First-principles data

formula  space group  system  theory  remark  result
IrBiS(110)  P2_13  outermost layer S, subsurface Ir, from the bulk band edges  DFT-r2SCAN  -  ionisation energy 5.04 eV
tetragonal strontium magnesium molybdate(100)  -  outermost layer O, subsurface O, from the bulk band edges  DFT-r2SCAN  -  ionisation energy 6.43 eV
Mo0.639W0.361Se2  P6_3/mmc  chemically disordered alloy  r²SCAN+rVV10  -  mixing enthalpy -1.1 meV atom⁻¹; enthalpic interaction parameter -0.014 eV per shared site; density ρ 7.65 g/cc; excess volume over the linear Vegard interpolation between end members 0.0 %
Al7BN8(001)  Cm  outermost layer N, subsurface Al2N, from the bulk band edges  DFT-HSE06  -  electron affinity (EA) 1.22 eV
Au2CaGe2(001)  I4/mmm  outermost layer a half-occupied layer of Au, subsurface Ge  DFT-r2SCAN  -  work function 4.71 eV
beta-TeO2  Pbca  neutral O vacancy, site 8c at 0.02 0.21 0.33, O-rich  r²SCAN+rVV10  -  unrelaxed E_form 3.51 eV; change in net magnetic moment 0.0 μ_B
CoPdSb2  P-3m1  (0001) surface, ending in half a plane of Pd over Sb  DFT-r2SCAN  -  outward relaxation of surface Pd atoms relative to the slab center -0.19 Å
InLa3O6  Cmc2_1  fluorine-on-oxygen substitution (FO), Wyckoff position 8b at (0.16, 0.01, 0.27), most favourable chemical potential limit for the defect  r²SCAN with HSE06 band edges  further charges may be stable  formation energy in the +1 charge state with the Fermi level at the valence band maximum -2.56 eV